Calculated properties

formula, symmetry, functional, electron effective mass [m_e]
hexagonal AgAlO2, "P6_3/mmc, #194", DFT-LDA, 0.51